Simulation summary

* zinc-blende GaAs (F-43m), N on As's site next to Sn on Ga's site, charge 0, spin 1/2, about C3v symmetry, nucleus: As with 4 Ga at 2.46 Å, 8.27 Å from the atom with the most spin, mean of 3 alike: HSE06 (remark: the isotropic part lacks core polarization; in a test radical the isotropic part was over 25% off the all-electron value) ⁷⁵As hyperfine principal component A1 (ordered by increasing magnitude) 49.9 MHz, ⁷⁵As principal hyperfine coupling constant of intermediate magnitude 51.2 MHz, principal HFCC A(⁷⁵As), greatest in magnitude 65.3 MHz